compound & symmetry & functional & result \\
\hline
V2Ru3Pd3 & Pmmm & r²SCAN & plasma frequency 4.62 eV; rms Fermi velocity 4.15 ×10⁵ m/s; resistivity times mean free path 10.6 ×10⁻¹⁶ Ω m²; lowest plasma frequency 3.63 eV; highest plasma frequency 5.41 eV; resistivity times mean free path along best axis 8.05 ×10⁻¹⁶ Ω m² \\
Pd4Au5Bi & C2/m & r²SCAN & plasma frequency 4.29 eV; rms Fermi velocity 6.65 ×10⁵ m/s; resistivity times mean free path 18.7 ×10⁻¹⁶ Ω m²; lowest plasma frequency 3.98 eV; highest plasma frequency 4.75 eV; resistivity times mean free path along best axis 15.2 ×10⁻¹⁶ Ω m² \\
HfNbPt4 & C2/m & r²SCAN & plasma frequency 4.56 eV; rms Fermi velocity 6.86 ×10⁵ m/s; resistivity times mean free path 17.1 ×10⁻¹⁶ Ω m²; lowest plasma frequency 3.92 eV; highest plasma frequency 4.84 eV; resistivity times mean free path along best axis 14.8 ×10⁻¹⁶ Ω m² \\
Y2RhTe & R3m & r²SCAN+rVV10 & plasma frequency 3.26 eV; rms Fermi velocity 4.10 ×10⁵ m/s; resistivity times mean free path 20.7 ×10⁻¹⁶ Ω m²; lowest plasma frequency 3.06 eV; highest plasma frequency 3.35 eV; resistivity times mean free path along best axis 17.6 ×10⁻¹⁶ Ω m² \\
Hf4CuIn & P4/mmm & r²SCAN & plasma frequency 3.50 eV; rms Fermi velocity 3.86 ×10⁵ m/s; resistivity times mean free path 17.6 ×10⁻¹⁶ Ω m²; lowest plasma frequency 2.68 eV; highest plasma frequency 3.85 eV; resistivity times mean free path along best axis 14.8 ×10⁻¹⁶ Ω m² \\
Heusler Pd2HfAl & - & r²SCAN & plasma frequency 4.91 eV; rms Fermi velocity 5.27 ×10⁵ m/s; resistivity times mean free path 11.1 ×10⁻¹⁶ Ω m² \\
CeAg2In Heusler compound & - & r²SCAN & plasma frequency 3.63 eV; rms Fermi velocity 5.14 ×10⁵ m/s; resistivity times mean free path 20.2 ×10⁻¹⁶ Ω m² \\
Y3TiPd12 & P4/mmm & r²SCAN & plasma frequency 3.64 eV; rms Fermi velocity 5.26 ×10⁵ m/s; resistivity times mean free path 21.8 ×10⁻¹⁶ Ω m²; lowest plasma frequency 3.52 eV; highest plasma frequency 3.69 eV; resistivity times mean free path along best axis 20.6 ×10⁻¹⁶ Ω m² \\
Ba3Mg & Cmcm & r²SCAN & plasma frequency 1.81 eV; rms Fermi velocity 2.78 ×10⁵ m/s; resistivity times mean free path 44.7 ×10⁻¹⁶ Ω m²; lowest plasma frequency 1.54 eV; highest plasma frequency 2.23 eV; resistivity times mean free path along best axis 31.0 ×10⁻¹⁶ Ω m² \\
Ti4Mn3Ga & Pmmm & r²SCAN & plasma frequency 3.75 eV; rms Fermi velocity 3.18 ×10⁵ m/s; resistivity times mean free path 12.1 ×10⁻¹⁶ Ω m²; lowest plasma frequency 3.00 eV; highest plasma frequency 4.53 eV; resistivity times mean free path along best axis 8.23 ×10⁻¹⁶ Ω m² \\
ScHfAu4 & P4/mmm & r²SCAN & plasma frequency 3.63 eV; rms Fermi velocity 6.62 ×10⁵ m/s; resistivity times mean free path 25.3 ×10⁻¹⁶ Ω m²; lowest plasma frequency 1.45 eV; highest plasma frequency 4.32 eV; resistivity times mean free path along best axis 17.8 ×10⁻¹⁶ Ω m² \\
NiPt & P-1 & r²SCAN & plasma frequency 4.59 eV; rms Fermi velocity 3.46 ×10⁵ m/s; resistivity times mean free path 10.5 ×10⁻¹⁶ Ω m²; lowest plasma frequency 4.11 eV; highest plasma frequency 5.04 eV; resistivity times mean free path along best axis 8.55 ×10⁻¹⁶ Ω m² \\